Calculated properties

DFT-r2SCAN predicts that GaCo3Sc2 in No. 194 (remark: doubtful: the cells may be in different spin or electronic states, so their differences needn't come from the stated change) has a B0 of 154 GPa.
DFT-HSE06 gives S substituting for As (site 1 of 2) in Al3PAsSb in P3m1 (1 in 8) a calculated energy gap between occupied and unoccupied states of 0.000 eV.